At the DFT (PBEsol) level, 2H-SiC (P6$_3$mc) shows a ΔE relative to P3m1 of 2.95 meV atom⁻¹.